DFT results

Within HSE, Mg2Zn4TeSSe4 (C2/m) (remark: doubtful) is found to have a computed energy gap of 0.25 eV. Within HSE, MgIn2SnN4 (I-42m) is found to have a computed energy gap of 1.34 eV. Within HSE, RbNaPtH2 (R3m, No. 160) is found to have a computed energy gap of 2.64 eV. Within HSE06+D3(BJ), HfTi2SSe5 (P3m1, No. 156) (on the lattice of HfSn2SSe5) is found to have a computed energy gap of 0.83 eV. Sr3PbO4 (I4mm, No. 107) was studied in r2SCAN+rVV10, where its computed energy gap equals 2.62 eV. Within r²SCAN, SiPtO4 (I41md, No. 109) is found to have a computed energy gap of 1.63 eV. Within GGA-PBEsol, BaLaZn2Si2 (P-3m1, No. 164) (+2% biaxial strain in the (0001) plane, other dimensions held) is found to have a computed energy gap of 0.00 eV. B1 indium phosphide (-0.75% uniaxial strain along [111]) was studied in M06-SX, where its computed energy gap equals 0.00 eV. Measurements on unstrained InP (cubic (-43m), F-43m) find a band gap of 1.35 eV.